Calculated properties

tetragonal Hf₀.₅Zr₀.₅O₂ (P42/nmc) whose cation sites are 6.25% Gd and 6.25% Sc and whose O sites are 3.12% vacant for charge compensation, stress-free, one quasi-random Hf14Zr14Gd2Sc2O62 cell
functional: HSE06
remark: not checked against measurements; the tetragonal cell is distorted, and is tetragonal only on average; 4f levels left out
calculated energy gap (counting any defect levels): 5.70 eV